Calculated properties

Ti2Ta2Se7Te (No. 6) (-1% biaxial strain parallel to (001)) was studied in r²SCAN+D3(BJ), where its electronic DOS in a window of about ±0.4 eV centered on the Fermi energy equals 0.420 states/eV per atom, its strain energy equals 2.320 meV atom⁻¹ and its mean in-plane stress σ∥ (positive = tensile) equals -1.581 GPa.

La2Ga2ZnCd (No. 164) was studied in r2SCAN meta-GGA, where its calculated electronic band gap equals 0.00 eV.

Within HSE03, Ca2Al2Te5 (P-3m1) (+1.6% biaxial strain in the (0001) plane, other dimensions held) is found to have a calculated minimum direct energy gap of 0.775 eV.

Within DFT (PBEsol), RbMgCrCl6 (No. 149) (ferromagnetic (10-11) sheets with alternating magnetization) is found to have a net spin moment of 0.00 μB/atom.